Calculated properties

| compound | case | method | remark | equilibrium charge state with E_F = E_VBM of GaAs [e] | stable charge q at the GaAs conduction-band edge Fermi level position [e] |
|---|---|---|---|---|---|
| O interstitial near the interface between Al2O3 and Ga-terminated GaAs(001) | 0.5 Å into the GaAs from interface 2, the lower cation-terminated (001) face of GaAs against Al2O3, bonded to 1 As + 1 Ga at charge 0, bonded to 1 Al + 2 Ga at charge -2 | hybrid DFT (HSE06) | one site in one model; shallow levels aren't counted; its depth differs with its charge | 0.00 | -2 |
| an O vacancy near the interface of HfO2 on GaAs(110) | 5.4 Å into the amorphous HfO2 from interface 1, the upper (110) face of GaAs against HfO2, at a site bonded to 3 Hf | TASK | one site in one model; shallow levels aren't counted; a lower structure may be missing | 2 | 0.00 |
| interface-adjacent H interstitial at the coherent In0.5Ga0.5P/GaAs(001) heterointerface | 4.2 Å from interface 1 on the GaAs side, q = +1: bonded to 1 As and 1 Ga, q = -1: bonded to 1 Ga | TASK | one site in one model; shallow levels aren't counted | 1 | -1 |